SrSiN2 [I-42d] by r2SCAN => ρ 4.54 g/cm^3, cohesive energy 5.34 eV/atom
RbTl2SbF6 [P1] by r2SCAN+rVV10 => ρ 6.24 g/cm^3, cohesive energy 3.76 eV/atom
PbCuF7 [Imma] by PBE => ρ 4.32 g/cm^3, energy relative to the most stable decomposition products 1 meV atom⁻¹, cohesive energy 3.22 eV/atom
LuAg2In [Fm-3m] by r2SCAN => ρ 10.40 g/cm^3, energy relative to the most stable decomposition products -24 meV atom⁻¹, cohesive energy 3.47 eV/atom, electronic density of states at the Fermi level N(E_F) 0.33 per eV per atom
Rb2BaCaBr6 [P2_1/c] by r2SCAN+rVV10 => ρ 3.65 g/cm^3, cohesive energy 3.73 eV/atom
K2NaOsO6 [Fmm2] by r2SCAN => ρ 4.43 g/cm^3, energy relative to the most stable decomposition products 38 meV atom⁻¹, cohesive energy 4.22 eV/atom
copper(II) sulfide [I4/mmm] by PBE => ρ 4.53 g/cm^3, energy relative to the most stable decomposition products 202 meV atom⁻¹, cohesive energy 3.29 eV/atom, electronic density of states at the Fermi level N(E_F) 0.73 per eV per atom [measured: CuS (P63/mmc): density = 4.6 g/cm³ (288 to 298 K), cohesive energy = 3.46 eV per atom (heats of formation)]
lead sesquioxide [R-3] by r2SCAN => ρ 8.61 g/cm^3, energy relative to the most stable decomposition products 29 meV atom⁻¹, cohesive energy 3.91 eV/atom [measured: Pb2O3 (P21/c): density = 10.05 g/cm³ (298 K)]
LaLuOSe2 [P2_1/m] by r2SCAN+rVV10 => ρ 6.83 g/cm^3, energy relative to the most stable decomposition products 25 meV atom⁻¹, cohesive energy 6.27 eV/atom
PbLa2ReO6 [P-1] by r2SCAN => ρ 7.49 g/cm^3, energy relative to the most stable decomposition products 94 meV atom⁻¹, cohesive energy 6.14 eV/atom
Sm2ZrN3 [P-3m1] by PBE => ρ 8.22 g/cm^3, energy relative to the most stable decomposition products -8 meV atom⁻¹, electronic density of states at the Fermi level N(E_F) 0.21 per eV per atom
Fe3PdB [Pm-3m] by r2SCAN => ρ 7.85 g/cm^3, energy relative to the most stable decomposition products 319 meV atom⁻¹, cohesive energy 4.73 eV/atom, electronic density of states at the Fermi level N(E_F) 0.70 per eV per atom
(H3O)Cl5 [Cm] by r2SCAN+D4 => ρ 1.95 g/cm^3, energy relative to the most stable decomposition products 43 meV atom⁻¹
Li5Cu9Al2Si4 [P3m1] by r2SCAN => ρ 5.05 g/cm^3, energy relative to the most stable decomposition products 54 meV atom⁻¹, cohesive energy 3.62 eV/atom, electronic density of states at the Fermi level N(E_F) 0.20 per eV per atom
Li2TiN2 [P-3m1] by r2SCAN => ρ 3.41 g/cm^3, cohesive energy 4.71 eV/atom
Cs2AgCuO2 [Pnnm] by r2SCAN => ρ 4.64 g/cm^3, energy relative to the most stable decomposition products 17 meV atom⁻¹, cohesive energy 3.26 eV/atom
CuPd4O5 [Pm] by r2SCAN => ρ 7.77 g/cm^3, energy relative to the most stable decomposition products 15 meV atom⁻¹, cohesive energy 4.07 eV/atom, electronic density of states at the Fermi level N(E_F) 0.20 per eV per atom
Li2Sb [P-62c] by r2SCAN => ρ 3.79 g/cm^3, energy relative to the most stable decomposition products -5 meV atom⁻¹, cohesive energy 2.57 eV/atom, electronic density of states at the Fermi level N(E_F) 0.16 per eV per atom [measured: density = 3.79 g/cm³ (Mg2Ga type, directly measured density)]
bismuth chloride [Cmc2_1] by r2SCAN+D4 => ρ 4.93 g/cm^3 [measured: BiCl3 (Pna21): density = 4.75 g/cm³ (given as specific gravity)]
lithium metaborate [I-42d] by r2SCAN => ρ 2.89 g/cm^3, energy relative to the most stable decomposition products -17 meV atom⁻¹ [measured: LiBO2 (P21/c): density = 2.18 g/cm³]
YVB4 [Pbam] by r2SCAN => ρ 5.07 g/cm^3, energy relative to the most stable decomposition products -18 meV atom⁻¹, cohesive energy 6.36 eV/atom, electronic density of states at the Fermi level N(E_F) 0.18 per eV per atom
tetragonal RbCrF3 perovskite by r2SCAN+U+rVV10 => ρ 4.31 g/cm^3
NaMnGe [P6_3/mmc] by r2SCAN => ρ 4.54 g/cm^3, cohesive energy 2.80 eV/atom, electronic density of states at the Fermi level N(E_F) 0.184 per eV per atom
TlCu2Te2 [I4/mmm] by r2SCAN+rVV10 => ρ 7.99 g/cm^3, energy relative to the most stable decomposition products -27 meV atom⁻¹, cohesive energy 3.29 eV/atom, electronic density of states at the Fermi level N(E_F) 0.32 per eV per atom